compound & space group & method & saturation magnetization [T] & Fermi-level spin polarization [%] \\
\hline
YFe2GeP & I4mm & r²SCAN & 0.74 & -53 \\
Fe2LaGeSi & I4mm & r²SCAN & 0.69 & -22 \\